optB88-vdW//r2SCAN+rVV10 predicts that the reaction HfCp(NMe2)3 → Hf(C5H5)(NMe2)2* + NMe2* (HfCp(NMe2)3 = (cyclopentadienyl)tris(dimethylamido)hafnium) on bare amorphous HfO2 substrate (slab cell with a surface area of 1.19 nm²) (remark: not checked against measurements; one patch of a glass that a learned potential made) has a reaction energy before product desorption, relative to the separated reactants, with the surface annealed of -3.95 eV.

rev-vdW-DF2//r2SCAN+rVV10 gives tricarbonyl(trimethylenemethane)ruthenium adsorbed on a full inhibitor layer of diethyl sulfide (bound by Et2S → C2H5S* + C2H5*; 2.5 per nm²), less one molecule per cell, on bare Ru(0001) (1.57 nm² cell) (remark: not checked against measurements; the inhibitors move aside, over an unknown barrier) a molecular ΔE_ads (negative for binding) of -3.17 eV.

optB88-vdW//r2SCAN+rVV10 gives the reaction WF6 → WF5* + F* at a full inhibitor layer of acetic acid (bound by AcOH → C2H3O2* + ½ H2; 7.4 per nm²) on pristine W(110) (slab cell with a surface area of 1.48 nm²) (remark: not checked against measurements; from a constrained structure, not a true saddle; the inhibitors move aside, over an unknown barrier; the top may be a constrained point on the way into the layer) a ΔE_TS (vs. separated reactants) of 2.07 eV and a transition-state destabilization by the inhibitor (positive if raised), inhibited minus uninhibited surface at their respective best sites of 3.72 eV.

HSE06-D3(BJ)//r2SCAN+rVV10 predicts that the reaction [C8H17O3P]H* + Hf(NMe2)4 → [C8H17O3P]Hf(NMe2)3* + HNMe2 (Hf(NMe2)4 = tetrakis(dimethylamido)hafnium) at a full inhibitor layer of octylphosphonic acid (bound by OctPO3H2 + OH* → PC8H18O3* + H2O; 4.1 per nm²), less one molecule per cell, on non-crystalline SiO2 with 4.1 surface OH groups per square nanometer (slab cell with a surface area of 1.45 nm²) (remark: not checked against measurements; a higher saddle may lie on the way; an unconfirmed saddle; one patch of a glass that a learned potential made; the reference layer relaxed to a lower form; the slab has a lower form) has a ΔE_TS (vs. separated reactants) of -0.36 eV and an E_a from the adsorbed state of 0.46 eV.

transition-state theory on rev-vdW-DF2//r2SCAN+rVV10 predicts that the reaction MoH(C5H5)2* + H2 → MoH2(C5H5)* + CpH on TiN(111), with a full layer of O in the places of the next N, and H on one O in three, carrying the product of O-H* + MoCp2H2 → O-MoH(C5H5)2* + H2 (0.93 nm² periodic slab, gas held at 10 Pa) (remark: not checked against measurements; from a constrained structure, not a true saddle; the precursor's own reaction is doubtful; the reference surface relaxed to a lower form; with estimated vibrations) has a common logarithm of the net per-site reaction rate in s⁻¹ at 150 °C, competition from other reactions ignored of -10.9, a common logarithm of the net per-site reaction rate in s⁻¹ at 250 °C, competition from other reactions ignored of -8.3, a common logarithm of the net per-site reaction rate in s⁻¹ at 350 °C, competition from other reactions ignored of -6.5 and a common logarithm of the net per-site reaction rate in s⁻¹ at 450 °C, competition from other reactions ignored of -5.2.

rev-vdW-DF2//r2SCAN+rVV10 gives the reaction [C4H9S]* + MoCl5 → Cl* + [C4H9S]MoCl4 at a full inhibitor layer of butanethiol (bound by BuSH → C4H9S* + ½ H2; 7.0 per nm²), less one molecule per cell, on pristine Rh(111) (slab cell with a surface area of 0.99 nm²) (remark: not checked against measurements; its electronic state is in doubt; r2SCAN+rVV10's magnetism here may be an artefact; the reference layer relaxed to a lower form) a ΔE_r for non-interacting reactants going to non-interacting products of 0.69 eV.

transition-state theory on r2SCAN+rVV10 gives the reaction Ru(EtCp)2 → C14H17Ru* + H* (by C-H scission; Ru(EtCp)2 = bis(ethylcyclopentadienyl)ruthenium) at a full inhibitor layer of thiophene (bound by thiophene → C4H3S* + ½ H2; 4.7 per nm²) on pristine Cu(111) (1.48 nm² periodic slab, gas held at 10 Pa) (remark: not checked against measurements; a higher saddle may lie on the way; an unconfirmed saddle; the inhibitors move aside, over an unknown barrier; with estimated vibrations) an activation energy for reaction out of the adsorbed state from the Arrhenius equation at 250 °C of 2.71 eV, a base-10 logarithm of the Arrhenius A factor for reaction from the adsorbed precursor state in s⁻¹ at 250 °C of 13.9, a log10 of the rate constant from the adsorbed state in s⁻¹ at 250 °C of -12.3, a lg(k_rev/s⁻¹), T = 250 °C of 5.2 and a decadic logarithm of the reaction probability per incident molecule at 250 °C of -23.5.